crystal, system, functional, remark, result
H at an interstitial site of a-InGaSnZnO (In:Ga:Sn:Zn = 2:1:1:2), "EF at the CBM, referenced to ½H2", DD-PBE0, "a learned potential made the glass; not checked against measurements; some of its traps are shallow in r2SCAN, and may ionise in a larger cell", "standard deviation of the formation energy over sites, charge state -1 0.50 eV"
hydrogen interstitial (H_i) in amorphous In-Al oxide with In:Al = 2:1, "EF at the CBM, referenced to ½H2", DD-PBE0, "a learned potential made the glass; not checked against measurements; some of its traps are shallow in r2SCAN, and may ionise in a larger cell", "standard deviation of the formation energy over sites, charge state -1 0.44 eV"
vacant O site in amorphous In–Ga–Zn oxide (In:Ga:Zn = 2:1:3), "EF at the CBM, referenced to ½O2", HISS, a learned potential made the glass; not checked against measurements, "standard deviation of the formation energy over sites, charge state +2 0.81 eV"
vacant O site in amorphous In–Si–Zn oxide (In:Si:Zn = 3:1:2), "EF at the CBM, referenced to ½O2", HSE, a learned potential made the glass; not checked against measurements, "standard deviation of the formation energy over sites, charge state +2 0.63 eV"
interstitial H in amorphous In-Sc oxide (In:Sc = 5:1), "Fermi level at the conduction band minimum, against ½H2", HSE06 (relaxed in HSE06), "a learned potential made the glass; not checked against measurements; some of its traps are shallow in r2SCAN, and may ionise in a larger cell", "standard deviation of the formation energy over sites, charge state -1 0.47 eV"
an O vacancy in amorphous Ga-Zn oxide (Ga:Zn = 1:2), "Fermi level at the conduction band minimum, against ½O2", HISS, a learned potential made the glass; not checked against measurements, "standard deviation of the formation energy over sites, charge state +2 0.67 eV"